Simulation summary

## N on O's site in amorphous InGaZnO4 of low density (4.75 g/cm³), at an O site originally bonded to Zn at 1.95 Å, Zn at 2.00 Å, Zn at 2.05 Å, In at 2.06 Å
DFT (r2SCAN) results
remark: a learned potential made the glass; not checked against measurements, and a related check on crystals missed; a single hole may be bound too weakly; one site in one model
effective electron–electron correlation energy U: 0.27 eV

## Si vacancy near the SiO2/4H-SiC interface, with SiO2 on both polar faces, 0.7 Å into the 4H-SiC from interface 1, the Si face, (0001), of 4H-SiC against SiO2, at a site bonded to 3 C + 1 O
DFT (r2SCAN) results
remark: one site in one model; not converged with the cell's size; the same calculation in HSE06 missed its lab check
defect effective U parameter centered on charge state -3: 0.59 eV